Calculated properties

Calculations on Mg2ZnO3(1 0 0) surface (space group No. 12) (19.2 Å film) with GGA-PBE yield a VBM depth below vacuum of 5.1 eV.
With GGA-PBE, we obtain for ordered Ta0.5Nb0.5As0.5P0.5 (space group No. 44) (remark: doubtful: it includes the strain energy of another functional's geometry) a formation energy of -0.8 eV/atom.
Calculations on an ultrathin sheet of alpha-SnO (space group No. 129) (1 layer) with DFT-LDA yield an energy of cleavage of 0.6 J/m2.
With GGA-PBE, we obtain for RuIr (space group R-3m) a N(E) within ~0.2 eV of EF of 0.966 states/eV per atom and a mean Fermi speed of 6.198 10⁵ m/s.